{"formula": "CaTiPbO5", "sg": "No. 2", "xc": "DFT (r2SCAN)", "ΔHf [eV/atom]": -2.45}